Calculations on a layer of atomic F on the Si-terminated C49-TiSi2(021) surface (axes a < c < b, 9.8 F atoms/nm²) with r2SCAN+rVV10 on rescaled rev-vdW-DF2 geometries (remark: the same calculation in rev-vdW-DF2 missed its lab check on pure metals; the real surface would probably be partly covered by its own adatoms) yield an integral adsorption energy per F atom relative to gaseous HF − ½ H2, negative if exothermic of -1.49 eV.